First-principles data

crystal, space group, case, method, result
tetragonal TaNb2Si2, P4/mbm, -, DFT-HSE06, "near-Fermi-level density of states (DOS, window half-width ≈ 0.4 eV) 0.430 states/eV per atom"
1T-vanadium disulfide, P-3m1, "Ti substituting for vanadium, 1 in 9", r²SCAN+D3(BJ), "near-Fermi-level density of states (DOS, window half-width ≈ 0.4 eV) 0.434 states/eV per atom; spin polarisation of the electronic states near the Fermi level 71.30 %; M_tot per cell 8.092 Bohr magnetons; largest atomic spin magnetic moment 1.124 Bohr magnetons"
SnHf2MoS8, C2/m, "neutral S vacancy (next to 2 Hf and 1 Mo), 24-atom cell", DFT-HSE06, "near-Fermi-level density of states (DOS, window half-width ≈ 0.4 eV) 0.250 states/eV per atom"
Rh3Ni2, I4/mmm, "Ag substituting for Rh (next to 4 Ni and 8 Rh), 1 in 15", r²SCAN+SOC, "near-Fermi-level density of states (DOS, window half-width ≈ 0.4 eV) 1.572 states/eV per atom"
monoclinic TaMoRuCo2Rh3, Pm, -, DFT-PBEsol, "near-Fermi-level density of states (DOS, window half-width ≈ 0.4 eV) 0.815 states/eV per atom; excess enthalpy over a mechanical mixture of Amm2 TaMoRuCo5 and Amm2 TaMoRuRh5 31.26 meV atom⁻¹"
MoVS4, -, ultrathin sheet, DFT-HSE06, "near-Fermi-level density of states (DOS, window half-width ≈ 0.4 eV) 0.291 states/eV per atom"
Hf2ZrSeTe5, P3m1, "Y substituting for Hf (next to 3 Se and 3 Te), 25% Y", DFT (LDA), "near-Fermi-level density of states (DOS, window half-width ≈ 0.4 eV) 0.326 states/eV per atom"
Ca2Pd3Si, R-3m, -, DFT-r2SCAN, "near-Fermi-level density of states (DOS, window half-width ≈ 0.4 eV) 0.343 states/eV per atom"